{"formula": "zinc-blende CdSe", "sg": "F-43m", "xc": "DFT-r2SCAN", "computed widest DOS gap near the Fermi level EF [eV]": 1.024, "computed gap between the highest occupied and lowest unoccupied levels [eV]": 1.024, "expt.": "band gap 1.7 eV (sphalerite, 300 K, direct)"}